Relaxed structures from a DFT study of interstitial Cu near the interface of HfO2/SiO2 on Si(001) (model 2)

They can include metastable forms and reference structures, such as a clean host or a free molecule. Learned potentials proposed many of the starting structures, and made any amorphous part.

A periodic cell (CuH4Hf33O130Si122, charge +2, net moment 1 μB), relaxed in r2SCAN:
290
Lattice="10.8885 0 0 0 10.8885 0 -0.2638 -0.329 39.0348" pbc="T T T"
O 7.937 7.932 0.13
O 2.718 8.051 0.209
O 2.66 2.522 0.328
Si 8.994 9.135 0.501
Si 7.335 1.599 0.612
Si 6.844 6.804 0.602
Si 1.634 6.873 0.551
Si 1.565 1.375 0.712
Si 8.966 3.405 0.687
Si 3.747 3.658 0.742
Si 3.832 9.163 0.685
Si 10.757 7.994 1.7
Si 5.454 2.488 1.841
Si 10.761 2.495 1.927
Si 8.027 5.197 1.886
Si 2.62 5.281 2.004
Si 5.359 7.976 2.001
Si 2.667 10.685 2.016
Si 8.077 10.718 2.003
Si 9.456 6.605 3.166
Si 1.204 9.302 3.227
Si 4.082 1.166 3.285
Si 1.21 3.908 3.29
Si 6.685 3.887 3.297
Si 4.016 6.593 3.349
Si 6.684 9.378 3.34
Si 9.505 1.109 3.351
Si 2.654 2.542 4.607
Si 8.088 2.517 4.636
Si 10.764 5.278 4.643
Si 2.596 7.97 4.626
Si 8.103 7.966 4.599
Si 5.353 5.223 4.7
Si 10.83 10.643 4.699
Si 5.345 10.706 4.727
Si 1.314 1.161 5.988
Si 6.733 1.182 6.031
Si 3.978 3.882 6.038
Si 9.425 3.894 6.002
Si 1.258 6.613 6.003
Si 6.736 6.613 5.99
Si 3.952 9.325 6.016
Si 9.435 9.305 6.025
Si 10.819 2.525 7.343
Si 5.37 2.538 7.397
Si 2.618 5.262 7.384
Si 8.074 5.255 7.377
Si 5.345 7.96 7.356
Si 10.801 7.957 7.393
Si 2.627 10.697 7.396
Si 8.077 10.69 7.384
Si 4.009 1.163 8.727
Si 9.45 1.179 8.718
Si 1.264 3.891 8.727
Si 3.986 6.62 8.749
Si 9.432 6.602 8.741
Si 6.706 9.315 8.722
Si 6.726 3.913 8.761
Si 1.262 9.33 8.752
Si 2.656 2.542 10.072
Si 8.13 2.565 10.113
Si 10.777 5.236 10.102
Si 5.352 5.269 10.126
Si 2.631 7.988 10.138
Si 8.069 7.963 10.106
Si 5.357 10.68 10.083
Si 10.756 10.673 10.099
Si 1.261 1.172 11.358
Si 6.753 1.155 11.38
Si 1.221 6.606 11.449
Si 4.008 3.882 11.468
Si 6.723 6.622 11.493
Si 9.392 9.321 11.498
Si 4.013 9.359 11.494
Si 9.464 3.925 11.55
Si 0.014 2.505 12.815
Si 5.437 2.484 12.764
Si 2.599 5.258 12.786
Si 8.029 10.727 12.842
Si 2.583 10.758 12.767
Si 8.045 5.28 12.932
Si 10.734 7.929 12.863
Si 5.412 8.023 12.874
Si 3.962 1.241 14.092
Si 9.486 1.167 14.118
Si 3.996 6.612 14.095
Si 1.253 9.349 14.094
Si 1.371 3.837 14.229
Si 6.721 3.8 14.243
Si 6.657 9.471 14.323
Si 9.338 6.68 14.365
Si 4.959 4.893 15.329
Si 3.39 3.111 15.439
Si 10.539 4.918 15.398
Si 2.796 8.156 15.38
Si 10.649 10.529 15.452
Si 8.37 2.641 15.557
Si 4.864 10.534 15.564
Si 8.271 8.457 15.72
O 9.422 3.841 15.901
O 3.863 9.283 15.906
O 9.526 9.462 16.021
H 0.414 0.28 16.625
O 2.067 7.458 16.65
H 5.263 5.246 16.744
O 0.442 5.324 16.737
O 5.036 0.398 17.004
O 8.044 1.878 16.955
O 3.789 2.708 17.002
O 7.549 8.323 17.197
Si 1.176 6.47 17.552
Si 4.637 1.685 17.931
O 0.003 7.345 18.23
Si 7.598 1.456 18.464
O 7.549 10.708 18.524
O 6.076 2.069 18.612
O 2.132 5.641 18.567
Si 7.567 9.096 18.637
O 3.856 7.478 19.118
O 3.576 1.505 19.168
O 8.892 8.617 19.441
O 6.324 8.517 19.532
O 4.202 9.998 19.451
O 8.639 2.033 19.567
Si 10.338 7.904 19.631
Si 3.061 6.209 19.747
Si 4.753 8.562 19.918
Si 3.634 0.356 20.277
O 4.184 5.201 20.281
O 0.574 8.783 20.319
O 10.455 3.823 20.594
O 9.952 6.609 20.598
Si 9.64 2.412 20.826
O 6.789 5.813 20.811
O 2.221 -0.109 20.976
O 10.728 1.171 21.02
O 2.008 6.577 20.954
Si 5.416 5.138 21.325
O 4.563 0.736 21.529
O 4.254 8.387 21.473
O 5.565 3.587 21.712
Hf 8.259 6.722 21.744
Hf 0.248 5.258 21.845
Hf 1.948 8.531 21.756
O 6.972 10.505 21.751
Si 1.012 0.565 21.946
O 8.768 2.466 22.206
O 9.102 8.679 22.258
Si 5.681 0.259 22.551
O 6.821 7.987 22.67
Si 7.696 9.39 22.695
O 0.667 10.038 22.717
O 5.077 5.787 22.836
O 9.199 5.454 22.855
O 1.668 1.599 22.955
O 0.562 7.386 23.016
O 0.009 3.731 23.089
O 2.05 5.047 23.169
O 6.085 1.526 23.496
Hf 5.409 3.559 23.649
O 2.912 8.221 23.567
Hf 4.918 7.755 23.651
O 5.381 10.018 23.712
Hf 9.12 3.361 23.935
Hf 10.361 8.893 24.046
Hf 1.635 3.211 24.147
O 8.123 10.075 24.103
O 7.203 4.022 24.312
O 3.694 2.815 24.353
Hf 1.96 6.585 24.503
O 8.946 7.745 24.998
O -0.113 2.446 25.241
O 3.817 6.574 25.221
Hf 6.686 0.411 25.252
O 8.272 1.889 25.29
O 6.153 7.529 25.312
O 0.63 5.266 25.377
O 0.068 10.289 25.429
O 0.659 7.867 25.673
O 5.229 4.378 25.908
O 9.105 4.494 25.965
Hf 9.954 6.36 26.137
O 5.84 1.958 26.201
O 2.058 3.401 26.17
Hf 9.812 0.863 26.296
Hf 7.184 3.6 26.427
Hf 3.918 2.735 26.461
Hf 7.505 8.585 26.471
O 5.72 10.031 26.46
O 8.219 10.514 26.576
Hf 5.188 6.296 26.768
Hf 0.232 3.74 27.04
Hf 1.184 9.441 27.134
O 3.315 0.945 27.222
O 3.075 8.812 27.323
O 8.998 7.61 27.508
O 6.878 5.254 27.556
O 9.734 2.339 27.714
O 0.047 0.056 27.908
O -0.155 5.598 27.894
O 6.288 7.778 27.877
Hf 4.52 10.155 28.144
O 3.838 6.177 28.267
O 7.266 2.82 28.358
O 3.839 3.447 28.372
O 1.122 2.722 28.537
O 0.797 8.1 28.568
O 6.486 10.13 29.104
Hf 2.836 1.764 29.193
Hf 9.964 7.134 29.295
Hf 2.759 7.67 29.272
O 2.436 10.353 29.273
O 4.675 0.924 29.352
Hf 10.505 1.404 29.451
Hf 7.18 4.545 29.528
Hf 6.621 1.292 29.619
O 4.447 8.641 29.662
O 8.631 0.786 29.811
O 8.903 5.465 29.786
Hf 6.385 8.139 29.911
Hf 4.106 4.722 30.008
O 5.91 6.041 30.015
O 8.543 8.389 30.116
O 5.669 3.257 30.295
O 1.394 1.312 30.548
O 2.682 6.003 30.525
O 10.585 10.35 30.768
O 2.927 3.207 30.881
O -0.137 6.517 31.041
O 10.463 2.924 31.053
O 2.004 8.291 31.142
Hf 8.638 10.202 31.231
Hf 1.718 10.257 31.211
O 7.851 3.878 31.428
O 6.836 1.191 31.581
Hf 9.717 4.788 31.615
O 6.779 9.264 31.681
O 3.481 -0.087 32.023
Hf 1.346 2.756 32.047
O 4.94 4.773 32.199
Hf 6.21 2.971 32.303
Hf 1.581 6.586 32.269
O 0.813 4.636 32.524
O 5.387 7.472 32.552
O 1.072 0.726 32.921
Si 6.182 8.785 33.116
Si 4.753 6.079 33.165
O 8.919 10.33 33.207
O 9.026 5.451 33.343
Si 4.207 0.234 33.413
O 3.197 6.312 33.415
O 4.813 1.755 33.459
O 0.609 7.686 33.599
O 5.252 9.935 33.776
O 6.802 3.517 34.14
O 7.4 8.467 34.148
Si 1.583 0.898 34.437
O 1.55 2.602 34.403
O 5.657 5.912 34.505
O 3.063 0.293 34.614
Si 8.573 9.547 34.581
Si 9.286 5.216 34.906
Cu 4.78 2.707 35.121
O 10.165 3.841 35.071
Si 0.09 7.697 35.109
Si 6.512 4.717 35.153
O 9.913 8.913 35.257
O 0.648 0.397 35.637
Si 0.786 3.567 35.554
O 10.143 6.39 35.566
O 1.663 4.885 35.744
O 7.915 5.163 35.788
O 7.91 10.445 35.78
O 1.407 7.571 36.098
O 5.438 4.174 36.324
Si 1.945 6.165 36.72
O 0.732 2.655 36.89
O 3.568 6.133 36.933
Si 0.19 1.126 37.019
O 9.482 1.109 37.16
Si 8.32 -0.02 37.279
Si 4.681 5.098 37.49
O 7.066 0.656 38.088
O 1.145 5.861 38.113
O 8.946 9.622 38.132
O 0.839 0.41 38.307
H 9.066 3.489 38.342
O 5.832 5.894 38.292
O 3.973 3.963 38.364
H 4.188 9.438 38.513

A periodic cell (CuH4Hf33O130Si122, charge +1), relaxed in r2SCAN:
290
Lattice="10.8885 0 0 0 10.8885 0 -0.2638 -0.329 39.0348" pbc="T T T"
O 7.945 7.974 0.18
O 2.66 2.562 0.342
O 2.723 8.055 0.255
Si 7.339 1.624 0.65
Si 1.633 6.889 0.636
Si 9.011 9.167 0.558
Si 1.574 1.41 0.749
Si 8.964 3.43 0.725
Si 6.84 6.866 0.674
Si 3.832 9.176 0.738
Si 3.736 3.703 0.791
Si 10.76 8.022 1.752
Si 5.451 2.52 1.857
Si 8.022 5.229 1.913
Si 10.764 2.52 1.958
Si 2.668 10.714 2.046
Si 8.082 10.749 2.041
Si 2.615 5.299 2.075
Si 5.36 8.017 2.07
Si 9.451 6.628 3.209
Si 4.085 1.196 3.316
Si 1.2 3.927 3.345
Si 6.686 3.91 3.326
Si 1.211 9.332 3.271
Si 9.511 1.136 3.389
Si 4.02 6.619 3.404
Si 6.689 9.419 3.395
Si 2.655 2.563 4.638
Si 8.102 7.993 4.633
Si 8.089 2.542 4.66
Si 5.358 5.242 4.733
Si 10.756 5.301 4.681
Si 2.598 7.997 4.663
Si 10.833 10.669 4.732
Si 5.342 10.742 4.761
Si 1.318 1.182 6.024
Si 9.42 3.915 6.039
Si 1.259 6.636 6.036
Si 6.74 6.634 6.024
Si 6.736 1.211 6.064
Si 3.979 3.901 6.071
Si 9.439 9.327 6.06
Si 3.954 9.351 6.052
Si 10.819 2.545 7.364
Si 5.373 2.559 7.421
Si 2.617 5.282 7.404
Si 8.072 5.275 7.404
Si 5.346 7.98 7.377
Si 10.804 7.978 7.416
Si 2.629 10.717 7.423
Si 8.076 10.712 7.404
Si 9.452 1.196 8.742
Si 6.708 9.332 8.745
Si 4.013 1.182 8.753
Si 1.266 3.908 8.751
Si 6.724 3.933 8.79
Si 3.986 6.638 8.772
Si 9.436 6.62 8.764
Si 1.263 9.349 8.78
Si 2.656 2.557 10.083
Si 8.132 2.583 10.126
Si 5.346 5.284 10.141
Si 10.778 5.251 10.115
Si 8.073 7.978 10.114
Si 5.358 10.695 10.097
Si 10.754 10.687 10.113
Si 2.634 8.006 10.153
Si 1.262 1.184 11.373
Si 6.759 1.169 11.394
Si 4.006 3.894 11.486
Si 1.224 6.619 11.463
Si 6.727 6.635 11.5
Si 9.395 9.331 11.513
Si 4.016 9.374 11.513
Si 9.468 3.938 11.566
Si 0.017 2.518 12.817
Si 5.435 2.492 12.764
Si 2.597 5.268 12.794
Si 8.033 10.735 12.843
Si 2.581 10.77 12.771
Si 8.04 5.289 12.93
Si 10.737 7.94 12.867
Si 5.422 8.035 12.871
Si 9.49 1.175 14.12
Si 3.962 1.252 14.101
Si 4.006 6.624 14.091
Si 1.255 9.357 14.106
Si 6.716 3.807 14.245
Si 1.362 3.854 14.244
Si 6.664 9.479 14.33
Si 9.336 6.686 14.364
Si 4.954 4.9 15.325
Si 3.384 3.122 15.432
Si 10.518 4.922 15.389
Si 2.813 8.166 15.362
Si 8.364 2.646 15.539
Si 4.873 10.539 15.547
Si 10.646 10.536 15.452
Si 8.279 8.459 15.704
O 9.409 3.845 15.917
O 3.87 9.292 15.921
O 9.524 9.471 16.04
H 0.406 0.286 16.632
O 2.105 7.438 16.64
H 5.253 5.249 16.745
O 0.392 5.343 16.749
O 8.037 1.87 16.943
O 5.061 0.394 17.003
O 3.801 2.719 17.004
O 7.57 8.305 17.203
Si 1.173 6.481 17.516
Si 4.648 1.683 17.908
O 0.028 7.409 18.19
Si 7.599 1.445 18.441
O 7.577 10.695 18.539
O 6.08 2.054 18.624
O 2.093 5.629 18.557
Si 7.574 9.084 18.626
O 3.579 1.483 19.146
O 3.897 7.407 19.089
O 4.143 9.942 19.406
O 6.321 8.527 19.532
O 8.862 8.557 19.489
O 8.646 2.02 19.552
Si 10.355 7.908 19.598
Si 3.059 6.165 19.712
Si 4.746 8.53 19.878
Si 3.639 0.325 20.235
O 4.153 5.127 20.255
O 0.566 8.789 20.324
O 10 6.585 20.542
O 10.487 3.768 20.596
O 6.766 5.796 20.734
Si 9.653 2.363 20.8
O 2.026 6.565 20.932
O 2.241 -0.129 20.977
O 10.731 1.114 20.99
Si 5.414 5.095 21.264
O 4.241 8.36 21.436
O 4.605 0.691 21.464
Hf 8.254 6.731 21.613
O 5.6 3.55 21.67
Hf 1.975 8.507 21.717
Hf 0.239 5.241 21.806
O 7.017 10.504 21.812
Si 1.016 0.532 21.926
O 8.796 2.407 22.193
O 9.103 8.677 22.303
Si 5.67 0.227 22.543
O 6.804 7.941 22.598
O 9.149 5.452 22.737
Si 7.67 9.334 22.731
O 0.691 10.012 22.72
O 5.071 5.736 22.787
O 1.64 1.597 22.927
O 0.574 7.336 22.988
O -0.023 3.776 23.122
O 2.057 5.008 23.14
O 6.03 1.496 23.508
O 2.904 8.186 23.539
Hf 5.394 3.581 23.6
Hf 4.911 7.737 23.6
O 5.316 9.966 23.662
Hf 9.095 3.319 23.91
Hf 10.417 8.823 24.019
Hf 1.61 3.191 24.13
O 7.974 9.922 24.218
O 3.688 2.827 24.327
O 7.189 3.989 24.284
Hf 1.974 6.542 24.472
O 8.981 7.672 24.957
O -0.137 2.402 25.214
O 3.826 6.548 25.189
O 6.151 7.522 25.245
Hf 6.648 0.413 25.263
O 8.257 1.856 25.271
O 0.666 5.224 25.39
O 0.039 10.227 25.433
O 0.681 7.815 25.644
O 5.229 4.39 25.878
O 9.104 4.473 25.923
Hf 9.985 6.327 26.133
O 5.83 1.963 26.231
O 2.036 3.322 26.156
Hf 9.803 0.825 26.29
Hf 7.573 8.581 26.338
Hf 3.926 2.767 26.414
Hf 7.178 3.603 26.4
O 5.674 10.05 26.443
O 8.196 10.518 26.605
Hf 5.196 6.326 26.737
Hf 0.212 3.7 27.02
Hf 1.185 9.395 27.149
O 3.095 8.837 27.243
O 3.327 0.998 27.281
O 6.879 5.254 27.528
O 9.034 7.62 27.469
O 9.73 2.303 27.697
O 6.347 7.801 27.768
O 0.066 0.037 27.901
O 10.683 5.535 27.897
Hf 4.492 10.179 28.119
O 7.274 2.825 28.328
O 3.866 3.541 28.319
O 3.862 6.25 28.268
O 1.106 2.741 28.54
O 0.799 7.995 28.522
O 6.499 10.179 29.067
Hf 2.895 1.931 29.18
Hf 9.968 7.127 29.284
Hf 2.764 7.774 29.322
O 2.337 10.037 29.266
O 4.616 0.891 29.432
Hf 10.515 1.378 29.445
Hf 7.2 4.537 29.499
Hf 6.6 1.308 29.593
O 4.515 8.659 29.62
O 8.612 0.825 29.785
O 8.884 5.502 29.811
Hf 6.467 8.173 29.775
Hf 4.173 4.836 29.963
O 5.977 6.099 29.954
O 8.593 8.448 30.073
O 5.664 3.273 30.256
O 1.489 1.275 30.486
O 2.801 6.092 30.588
O 2.906 3.33 30.811
O 10.527 10.44 30.812
O 10.491 2.886 31.015
O -0.078 6.459 31.02
O 1.939 8.257 31.216
Hf 1.662 10.22 31.212
Hf 8.551 10.255 31.242
O 7.891 3.799 31.357
O 6.843 1.141 31.566
Hf 9.724 4.747 31.597
O 6.748 9.101 31.661
O 3.42 -0.213 32.003
Hf 1.368 2.732 32
O 5.132 4.898 32.091
Hf 6.238 2.964 32.29
Hf 1.592 6.497 32.281
O 0.783 4.585 32.519
O 5.031 7.638 32.836
O 1.093 0.798 32.938
O 4.497 1.976 33.052
Si 6.08 8.867 33.136
Si 4.793 6.062 33.209
O 8.825 10.331 33.206
Si 4.168 0.376 33.291
O 9.002 5.374 33.311
O 3.204 5.754 33.457
Cu 3.562 3.685 33.607
O 0.696 7.569 33.657
O 5.374 10.238 33.654
O 6.614 3.38 34.174
O 7.281 8.504 34.174
Si 1.63 0.953 34.46
O 1.624 2.659 34.459
O 5.76 5.856 34.469
O 3.126 0.387 34.57
Si 8.502 9.539 34.592
Si 9.257 5.141 34.883
O 10.197 3.805 35.026
Si 0.05 7.647 35.127
Si 6.443 4.588 35.22
O 9.879 8.874 35.159
O 10.059 6.357 35.538
Si 0.789 3.588 35.608
O 0.711 0.424 35.654
O 1.624 4.926 35.807
O 7.911 4.976 35.754
O 7.91 10.418 35.824
O 1.314 7.574 36.173
O 5.425 4.29 36.431
Si 1.918 6.195 36.811
O 0.721 2.67 36.925
Si 0.209 1.129 37.048
O 3.539 6.207 36.954
O 9.501 1.095 37.131
Si 8.334 -0.021 37.319
Si 4.67 5.189 37.554
O 7.095 0.668 38.123
O 1.126 5.869 38.193
O 8.98 9.632 38.167
O 0.853 0.429 38.337
H 9.067 3.492 38.373
O 3.923 4.094 38.445
O 5.781 6.024 38.37
H 4.188 9.437 38.557

A periodic cell (CuH4Hf33O130Si122, charge +1), relaxed in r2SCAN:
290
Lattice="10.8885 0 0 0 10.8885 0 -0.2638 -0.329 39.0348" pbc="T T T"
O 7.929 7.93 0.115
O 2.697 8.039 0.247
O 2.658 2.518 0.368
Si 8.989 9.127 0.525
Si 7.362 1.609 0.639
Si 6.841 6.797 0.599
Si 1.613 6.87 0.641
Si 8.982 3.403 0.728
Si 3.815 9.151 0.726
Si 1.567 1.37 0.769
Si 3.725 3.665 0.814
Si 10.737 7.996 1.744
Si 5.457 2.487 1.851
Si 8.023 5.201 1.895
Si 10.762 2.482 1.969
Si 5.357 7.958 2.009
Si 8.068 10.707 2.017
Si 2.602 5.274 2.073
Si 2.664 10.676 2.057
Si 9.441 6.599 3.202
Si 4.086 1.164 3.311
Si 1.196 3.894 3.346
Si 6.688 3.882 3.314
Si 1.197 9.296 3.268
Si 9.497 1.091 3.379
Si 4.021 6.588 3.386
Si 6.675 9.367 3.359
Si 2.653 2.53 4.635
Si 8.083 2.506 4.649
Si 8.09 7.96 4.619
Si 5.354 5.211 4.72
Si 10.746 5.269 4.674
Si 2.593 7.961 4.651
Si 10.823 10.635 4.728
Si 5.338 10.694 4.742
Si 1.31 1.151 6.016
Si 6.727 1.17 6.048
Si 9.412 3.88 6.03
Si 1.253 6.602 6.026
Si 6.731 6.603 6.015
Si 3.945 9.317 6.042
Si 3.976 3.871 6.062
Si 9.427 9.293 6.051
Si 5.366 2.522 7.408
Si 10.812 2.513 7.357
Si 2.611 5.25 7.396
Si 8.063 5.242 7.394
Si 5.336 7.948 7.369
Si 10.795 7.944 7.406
Si 2.62 10.684 7.414
Si 8.068 10.68 7.396
Si 4.004 1.151 8.744
Si 9.443 1.164 8.733
Si 1.258 3.878 8.743
Si 6.698 9.301 8.736
Si 6.716 3.899 8.778
Si 3.977 6.607 8.765
Si 9.427 6.588 8.755
Si 1.253 9.317 8.769
Si 2.648 2.527 10.076
Si 8.123 2.553 10.117
Si 10.769 5.221 10.108
Si 5.338 5.252 10.132
Si 8.063 7.947 10.106
Si 2.624 7.975 10.144
Si 5.349 10.665 10.089
Si 10.744 10.655 10.103
Si 6.749 1.139 11.385
Si 1.251 1.153 11.362
Si 3.998 3.865 11.479
Si 1.214 6.59 11.455
Si 6.716 6.605 11.495
Si 4.006 9.344 11.504
Si 9.384 9.301 11.506
Si 9.458 3.909 11.558
Si 0.006 2.486 12.807
Si 5.427 2.464 12.758
Si 2.588 5.241 12.786
Si 2.572 10.742 12.761
Si 8.022 10.707 12.836
Si 8.032 5.26 12.925
Si 10.727 7.911 12.861
Si 5.409 8.006 12.867
Si 9.477 1.149 14.115
Si 3.951 1.224 14.091
Si 3.99 6.598 14.089
Si 1.245 9.332 14.095
Si 1.351 3.824 14.229
Si 6.707 3.779 14.24
Si 6.651 9.453 14.323
Si 9.325 6.66 14.36
Si 4.942 4.873 15.317
Si 3.371 3.096 15.42
Si 10.513 4.895 15.378
Si 2.795 8.143 15.363
Si 10.636 10.509 15.444
Si 8.356 2.621 15.539
Si 4.859 10.515 15.543
Si 8.266 8.435 15.7
O 9.401 3.821 15.907
O 3.858 9.267 15.914
O 9.515 9.443 16.029
H 0.4 0.259 16.621
O 2.071 7.432 16.638
H 5.241 5.22 16.737
O 0.409 5.305 16.727
O 8.035 1.849 16.945
O 5.044 0.377 16.992
O 3.785 2.695 16.991
O 7.551 8.289 17.192
Si 1.164 6.448 17.515
Si 4.634 1.666 17.902
O 0 7.339 18.201
Si 7.586 1.427 18.444
O 2.106 5.603 18.539
O 7.547 10.677 18.529
O 6.067 2.042 18.609
Si 7.557 9.066 18.619
O 3.567 1.476 19.141
O 3.862 7.42 19.072
O 4.166 9.952 19.411
O 6.31 8.495 19.523
O 8.861 8.564 19.462
O 8.629 1.996 19.559
Si 10.331 7.882 19.597
Si 3.054 6.16 19.701
Si 4.734 8.521 19.871
Si 3.633 0.325 20.238
O 4.167 5.146 20.247
O 0.555 8.766 20.3
O 10.452 3.773 20.58
O 9.961 6.582 20.566
Si 9.634 2.362 20.807
O 6.774 5.771 20.77
O 2.006 6.541 20.914
O 2.227 -0.14 20.959
O 10.729 1.126 21.001
Si 5.403 5.092 21.285
O 4.217 8.34 21.422
O 4.578 0.706 21.478
O 5.567 3.542 21.683
Hf 8.243 6.704 21.673
Hf 1.961 8.492 21.698
Hf 0.237 5.225 21.805
O 6.972 10.49 21.823
Si 1.015 0.525 21.924
O 8.778 2.409 22.2
O 9.067 8.685 22.308
Si 5.627 0.211 22.563
O 6.78 7.923 22.613
Si 7.628 9.327 22.746
O 0.679 9.995 22.696
O 9.165 5.424 22.782
O 5.054 5.732 22.802
O 1.656 1.565 22.941
O 0.554 7.318 22.967
O -0.005 3.727 23.086
O 2.056 4.993 23.132
O 6.005 1.473 23.532
O 2.872 8.175 23.521
Hf 5.387 3.575 23.616
Hf 4.885 7.75 23.616
O 5.243 9.931 23.642
Hf 9.11 3.329 23.914
Hf 10.4 8.815 23.992
Hf 1.617 3.174 24.132
O 7.903 9.912 24.237
O 3.688 2.823 24.349
O 7.193 3.988 24.271
Hf 1.964 6.528 24.456
O 8.969 7.676 24.944
O -0.121 2.417 25.225
O 3.799 6.586 25.21
Hf 6.656 0.451 25.301
O 8.27 1.877 25.287
O 6.13 7.557 25.262
O 0.639 5.23 25.362
O -0.008 10.236 25.392
O 0.671 7.821 25.615
O 5.228 4.44 25.859
O 9.095 4.488 25.932
Hf 9.971 6.331 26.132
O 5.837 2.02 26.237
O 2.047 3.37 26.157
Hf 9.816 0.853 26.311
Hf 7.571 8.607 26.34
Hf 3.935 2.83 26.447
Hf 7.175 3.656 26.392
O 5.662 10.103 26.468
O 8.206 10.544 26.615
Hf 5.187 6.371 26.758
Hf 0.244 3.724 27.047
Hf 1.147 9.374 27.061
O 3.061 8.944 27.267
O 3.384 1.083 27.353
O 6.859 5.293 27.53
O 9.041 7.642 27.457
O 9.792 2.324 27.717
O 6.368 7.832 27.788
O 0.145 0.053 27.876
O -0.172 5.567 27.885
Hf 4.495 10.241 28.179
O 7.322 2.871 28.311
O 3.889 3.639 28.338
O 3.862 6.342 28.283
O 0.796 8.057 28.51
O 1.166 2.76 28.562
O 6.521 10.214 29.054
Hf 2.98 2.019 29.243
Hf 9.975 7.171 29.295
Hf 2.749 7.871 29.349
O 2.474 10.102 29.413
O 4.68 0.94 29.503
Hf 6.694 1.329 29.547
Hf 10.613 1.393 29.461
Hf 7.204 4.579 29.495
O 4.554 8.682 29.643
O 8.7 0.804 29.665
O 8.898 5.518 29.778
Hf 6.499 8.223 29.796
Hf 4.176 4.942 30.003
O 5.994 6.142 29.991
O 8.637 8.52 30.072
O 5.673 3.318 30.236
O 1.6 1.331 30.559
O 2.781 6.182 30.592
O 2.923 3.439 30.843
O 10.586 10.564 30.877
O 10.546 2.912 31.047
O -0.13 6.477 31.02
O 1.783 8.305 31.173
Hf 1.71 10.271 31.297
Hf 8.594 10.361 31.258
O 7.882 3.85 31.359
O 7.054 1.186 31.499
Hf 9.725 4.769 31.598
O 6.824 9.217 31.665
Hf 1.429 2.832 32.042
O 5.019 4.886 32.147
Hf 6.187 2.971 32.225
Hf 1.557 6.592 32.309
O 3.369 10.286 32.395
O 0.788 4.654 32.548
O 4.666 1.71 32.678
O 5.29 7.588 32.753
O 1.318 0.867 33.003
Si 6.232 8.844 33.14
Si 4.741 6.112 33.206
O 8.899 10.402 33.239
Si 4.325 0.276 33.305
O 8.975 5.36 33.332
O 3.168 6.241 33.439
O 0.547 7.588 33.672
O 5.515 10.171 33.78
O 7.452 8.464 34.147
O 6.443 3.29 34.189
Si 1.828 1.11 34.511
O 1.618 2.768 34.465
O 5.624 5.824 34.536
Si 8.574 9.585 34.601
O 3.455 0.834 34.701
Si 9.199 5.172 34.909
O 10.152 3.854 35.109
Si 6.358 4.55 35.171
Si -0.002 7.674 35.169
O 9.932 8.981 35.269
Cu 4.446 2.421 35.516
Si 0.766 3.635 35.621
O 9.936 6.424 35.587
O 0.982 0.441 35.69
O 7.814 4.931 35.729
O 1.589 4.977 35.808
O 7.877 10.427 35.813
O 1.284 7.584 36.195
O 5.279 4.094 36.361
Si 1.896 6.211 36.821
O 0.748 2.681 36.925
O 9.592 1.024 37.022
Si 0.3 1.115 37.026
O 3.527 6.174 36.981
Si 8.376 -0.026 37.285
Si 4.621 5.107 37.535
O 7.16 0.711 38.091
O 1.109 5.855 38.199
O 8.978 9.622 38.158
O 0.871 0.409 38.346
O 5.831 5.872 38.277
H 9.086 3.436 38.367
O 3.891 4.015 38.433
H 4.155 9.424 38.541
